DFT results

| Crystal | System | Theory | Remark | Result |
|---|---|---|---|---|
| NH$_4$⁺-assisted cleavage by F⁻ of the Si–N bond in a Si(CH$_3$)$_2$(NH$_2$)-NHSiH$_3$ cluster representing SiCN in water | 3 further explicit waters, etchant at 1 mol/L, its parts already together, associative path | ωB97M-V/C-PCM//B3LYP-D4 | this method missed its lab check; ωB97M-V's Si-N barriers are far below those from measured etch rates | effective activation Gibbs energy at 25 °C (maximum rise above the lowest preceding minimum, reactants included) 76.8 kJ/mol; log10 of the reaction rate per bond in 1/s from the Eyring equation at 25 °C with the preassociated etchant complex at 1 M -0.7 |
| amorphous indium gallium oxide with an atomic In:Ga ratio of 1:5 | O atom (bonded to 1 In and 3 Ga; 2.83 Å from the defect) at an O vacancy holding two H (charge +2; as one H on metal and a hydroxyl; the missing O was bonded to 3 Ga; nearest metals Ga at 1.9 Å, Ga at 2.2 Å, Ga at 2.3 Å, In at 3.5 Å and Ga at 3.7 Å) | HSE06 on r2SCAN geometries | such values missed their lab check; a learned potential made the glass; the sign means little, as η is near 1 | nuclear quadrupole coupling constant C_Q of ¹⁷O -2.57 MHz |
| amorphous In-Ga-Zn oxide (In:Ga:Zn = 1:3:2) | O atom (neighbours Ga at 1.86 Å (which has 3 O), Ga at 1.88 Å (4 O), Zn at 1.96 Å (4 O); 2.74 Å from the defect) at an O vacancy with one H 3.6 Å away (charge 0; as H on metal; the missing O was bonded to 1 Ga and 3 Zn; the metals nearest to the vacant site are Zn at 1.4 Å, Ga at 1.8 Å, Ga at 3.2 Å, Zn at 3.4 Å and Ga at 3.6 Å) | HSE06 on r2SCAN geometries | a learned potential made the glass; this form is never the stable one in HSE06 | s-channel spin population in the atom's projector augmented-wave sphere 0.006 electrons; spin-up minus spin-down p occupancy of the atom's PAW sphere 0.049 electrons |
| Sn(CH$_3$)$_2$F$_2$ + HF → Sn(CH$_3$)F$_3$ + CH$_4$ protolysis transition state in the gas phase | singlet path | ωB97X-D3(BJ) | - | distance between the Sn and C atoms of the bond being broken 2.31 Å; Mayer bond order of the scissile tin–carbon bond 0.66; distance between the H and F atoms of the bond being broken 1.23 Å; Mayer bond order of the scissile hydrogen–fluorine bond 0.37; r_Sn–F (forming bond) 2.18 Å; MBO(Sn···F) for the bond being formed 0.40 |
| amorphous CaMgSi2O6 | reaction Mg-O + HF → Mg-F + H-O of one molecule with one Mg-O bond, at one 2.14 Å bond picked as typical, with the attacked Mg bonded to 4 O, and the leaving O to 1 Si and 3 Mg at angles of 88°, 116° and 133° to the bond | r2SCAN+rVV10 | this method missed its lab check on reaction energies; a learned potential made the glass; other bonds change too; the search is unsure in glasses with a metal; the molecule falls apart with no barrier | ΔG$_r$ (T = 25 °C, p$_i$ = 1 bar for every gas) -0.37 eV; ΔG$_r$ (T = 400 °C, p$_i$ = 1 bar for every gas) 0.22 eV; ΔG$_r$ (T = 900 °C, p$_i$ = 1 bar for every gas) 0.98 eV |
| (Zn, Zr)-codoped w-GaN with Zn on 8.33% and Zr on 8.33% of cation sites | (0001) film at +2% biaxial strain, one quasi-random Ga40Zn4Zr4N48 cell | r2SCAN+rVV10 | - | density (ρ) 5.892 g/cm^3; effective polar phonon frequency normal to the c axis 508 cm-1; ω$_{eff}$,∥ of the polar phonons (∥ c) 441 cm-1 |
| clean monoclinic HfO$_2$(001) slab | surface Hf atom (bonded to 5 O, and to As of the adsorbate; 0.9 Å below the adsorbate-free surface's top heavy atom) beside intact adsorbed AsH3, coverage 0.95 per nm² | r2SCAN+rVV10 | the surface is metastable, as it has a lower form | smallest bonded Hf–O distance 1.97 Å; largest bond length d(Hf–O) 2.29 Å; Hf–As bond length to the adsorbate 2.95 Å |
| CH$_3$CHCH* → CH$_3$CCH* + H* step on the (101) face of Al/Cu-terminated θ-CuAl$_2$ | - | optB88-vdW//rev-vdW-DF2 | the same calculation in rev-vdW-DF2 missed its lab check | transition-state energy relative to the adsorbed reactant 1.25 eV |